compound	symmetry	system	theory	remark	result
WMo2	-	film, in (010) orientation,, ~9 Å thick ({110} of the parent cubic lattice), outermost Mo replaced by Ta	DFT (PBEsol)	-	mean NN distance 2.685 Å; vertical height h between the lowest and highest atoms 6.692 Å; distance from a substituent to the closest unsubstituted atom of the slab 2.681 Å
In2Al3P2As3	R3m	(11-20) surface, 8.2 Å film	DFT (PBE)	-	mean NN distance 2.449 Å; film thickness (nucleus to nucleus) 7.223 Å; smallest interatomic separation 2.345 Å
BeCo2Si	Fm-3m	(110) facet, slab thickness = 3.8 Å	DFT (PBEsol)	-	mean NN distance 2.245 Å; film thickness (nucleus to nucleus) 1.981 Å; smallest interatomic separation 2.225 Å
PdNi	C2/m	(100) facet, slab thickness = 13.0 Å	DFT (PBE)	-	mean NN distance 2.539 Å; film thickness (nucleus to nucleus) 11.01 Å; smallest interatomic separation 2.456 Å
3R delafossite YCuO2	-	(11-20) facet, slab thickness = 7.0 Å	DFT (PBEsol)	-	mean NN distance 1.887 Å; film thickness (nucleus to nucleus) 5.129 Å; smallest interatomic separation 1.791 Å
Te	-	film, in (0001) orientation,, ca. 8 Å thick, outermost tellurium exchanged for selenium	DFT (PBEsol)	doubtful	mean NN distance 2.523 Å; distance from a substituent to the closest unsubstituted atom of the slab 2.523 Å
Ga2PSb	-	(11-20) film, about 8 Å thick ({110} on the underlying cubic axes), with As for the outermost Sb	DFT-LDA	-	mean NN distance 2.387 Å; vertical height h between the lowest and highest atoms 6.641 Å; distance from a substituent to the closest unsubstituted atom of the slab 2.432 Å
In2Ga2AlAs5	R3m	(11-20) facet, slab thickness = 4.2 Å	DFT (PBE)	-	mean NN distance 2.474 Å; film thickness (nucleus to nucleus) 2.860 Å; smallest interatomic separation 2.422 Å
SnGeSeTe	Pm	isolated sheet, 2-layer	r2SCAN+rVV10	-	mean NN distance 2.669 Å; vertical height h between the lowest and highest atoms 8.408 Å; mean layer spacing 5.551 Å
ordered Cs0.6K0.4Cl	P4/mmm	(110) facet, slab thickness = 8.6 Å	DFT (PBE)	-	mean NN distance 3.385 Å; film thickness (nucleus to nucleus) 6.085 Å; smallest interatomic separation 3.164 Å
ordered Ga0.5Al0.5P	Pmc2_1	(010) facet, slab thickness = 20.2 Å	DFT (PBE)	-	mean NN distance 2.358 Å; film thickness (nucleus to nucleus) 18.32 Å; smallest interatomic separation 2.261 Å
WIrO4	P2_1/c	(001) facet, slab thickness = 10.4 Å	DFT (PBE)	-	mean NN distance 1.907 Å; film thickness (nucleus to nucleus) 8.817 Å; smallest interatomic separation 1.817 Å
Ga2AlNAs2	I-4m2	(100) facet, slab thickness = 7.5 Å	DFT (PBEsol)	-	mean NN distance 2.183 Å; film thickness (nucleus to nucleus) 6.325 Å; smallest interatomic separation 1.911 Å
B1 YBi	-	(001) facet, slab thickness = 18.7 Å	DFT (PBEsol)	-	mean NN distance 3.087 Å; film thickness (nucleus to nucleus) 15.90 Å; smallest interatomic separation 3.023 Å
TiW	Cmmm	(100) facet, slab thickness = 11.0 Å	r2SCAN meta-GGA	-	mean NN distance 2.674 Å; film thickness (nucleus to nucleus) 9.372 Å; smallest interatomic separation 2.608 Å
α-quartz SiO2	P3221	(0001) surface, 5.5 Å film	DFT (PBEsol)	-	mean NN distance 1.576 Å; film thickness (nucleus to nucleus) 4.477 Å; smallest interatomic separation 1.521 Å
PdTeSe	P2_1/c	(010) facet, slab thickness = 9.6 Å	DFT (PBE)	-	mean NN distance 2.597 Å; film thickness (nucleus to nucleus) 8.215 Å; smallest interatomic separation 2.399 Å
PdSn4	Ccce	(001) facet, slab thickness = 9.8 Å	DFT (PBE)	-	mean NN distance 2.722 Å; film thickness (nucleus to nucleus) 8.406 Å; smallest interatomic separation 2.678 Å
Nb3TiO8	Cmmm	(010) facet, slab thickness = 10.4 Å	DFT (PBE)	-	mean NN distance 1.959 Å; film thickness (nucleus to nucleus) 9.526 Å; smallest interatomic separation 1.830 Å
L11 NiCu	-	(11-20) facet, slab thickness = 7.4 Å	DFT (PBEsol)	-	mean NN distance 2.398 Å; film thickness (nucleus to nucleus) 6.149 Å; smallest interatomic separation 2.345 Å
Rh2O3(II)-type In2O3	-	(100) facet, slab thickness = 8.0 Å	DFT (PBEsol)	-	mean NN distance 2.086 Å; film thickness (nucleus to nucleus) 6.259 Å; smallest interatomic separation 2.053 Å
Hg3Zn2SeTe4	Cm	(010) surface, 4.5 Å film	DFT (PBE)	-	mean NN distance 2.606 Å; film thickness (nucleus to nucleus) 2.954 Å; smallest interatomic separation 2.393 Å
WGeSi	I4mm	(110) facet, slab thickness = 4.6 Å	DFT (PBEsol)	-	mean NN distance 2.530 Å; film thickness (nucleus to nucleus) 2.931 Å; smallest interatomic separation 2.479 Å
ordered In0.5Ga0.5S	R3m	isolated sheet, 2-layer	PBE+D3(BJ)	-	mean NN distance 2.443 Å; vertical height h between the lowest and highest atoms 12.86 Å; mean layer spacing 7.913 Å